First-principles data

## C14H16N2O6Zn in P21/c
r2SCAN+rVV10 results
volume: 8.9 Å³ per atom

## T-type S3Yb2
r2SCAN+rVV10 results
D(E_F): 0.36 per eV per atom

## YAgGa in C2/m
r2SCAN meta-GGA results
volume-normalised absorption cross-section of a small spherical particle in water over 400–700 nm: 22 μm²/μm³
volume-normalised absorption cross-section of a small spherical particle in water over 700–1350 nm: 6.0 μm²/μm³

## Cl6InIr in C2
r2SCAN+rVV10 results
hole DOS effective mass: 6.0 m_e
effective density of states in the valence band at 300 K: 3.7e+20 cm^-3
energy separation ΔE to the next valence band: 0.10 eV

## Br4IK5 in I4/mmm
r2SCAN+rVV10 results
K–Br nearest-neighbor distance: 3.24 Å
K–I nearest-neighbor distance: 3.33 Å

## In2Sn7 in P-31m
r2SCAN meta-GGA results
imaginary part of the dielectric constant due to interband transitions at 0.5 eV: 153
imaginary part of the dielectric constant due to interband transitions at 0.75 eV: 74
imaginary part of the dielectric constant due to interband transitions at 1 eV: 40
imaginary part of the dielectric constant due to interband transitions at 1.25 eV: 30
imaginary part of the dielectric constant due to interband transitions at 1.5 eV: 31
imaginary part of the dielectric constant due to interband transitions at 2 eV: 25

## NiSiSr in P21/c
r2SCAN meta-GGA results
rigidity modulus: 29.7 GPa
Young's modulus E: 74.9 GPa
negative ratio of transverse to axial strain: 0.26
ρ_calc: 4.52 g/cc
hydrostatic bulk modulus: 50.7 GPa
universal anisotropy factor A_U: 0.57

## GaIr4Sc3 in R-3m
r2SCAN meta-GGA results
volume: 15.8 Å³ per atom

## LaNb2O7Rb2 in Cmcm
r2SCAN meta-GGA results
luminous transmittance T_lum for a 10 nm thin film: 95 %
width of the hyperbolic frequency range: 0.96 eV
average interband ε₂ between 800 and 2500 nm: 0.70

## Fe2NbTi in P4/mmm
r2SCAN meta-GGA results
ρλ figure of merit along the worst transport axis: 8.23 ×10⁻¹⁶ Ω m²
transport spin polarization P_t: 37 %

## Br4Cs2Hg in Pnma
r2SCAN+rVV10 shifted to the HSE06 gap results
refractive index in the long-wavelength limit: 1.81
electronic dielectric constant: 3.29
n(589 nm): 1.87
long-wavelength birefringence: 0.048
birefringence Δn at 589 nm: 0.052
Abbe no.: 18

## Cl2CuO6Se2Sr2 in P21/c
r2SCAN meta-GGA results
single-crystal elastic constant C46: 2.3 GPa

## HfMnNb in Imma
r2SCAN meta-GGA results
principal EFG component V_zz at the Hf site: -4.56 ×10²¹ V/m²
quadrupole asymmetry parameter for hafnium: 0.76
Hf NQCC (absolute value): 372 MHz
highest NQR transition frequency for Hf: 74.8 MHz
principal EFG component V_zz at the Nb site: 7.59 ×10²¹ V/m²
quadrupole asymmetry parameter for niobium: 0.48

## Na(H2SeO3)(HSeO3) in Pc
r2SCAN meta-GGA results
volume: 12.5 Å³ per atom

## Mo2Ru5W in Fmm2
r2SCAN meta-GGA results
D(E_F): 0.71 per eV per atom

## AsMn2O6 in P42/mnm
r2SCAN+U results
ρλ figure of merit along the worst transport axis: 147 ×10⁻¹⁶ Ω m²
transport spin polarization P_t: 100 %